TaNb2N3 [Amm2, #38] / DFT (PBE) / maximum distance from N to its first-shell neighbors: 2.226 Å
Pb3Sn3S5Se [Cm] / DFT (PBEsol) / minimum first-shell distance around Sn: 2.726 Å / maximum distance from Sn to its first-shell neighbors: 3.169 Å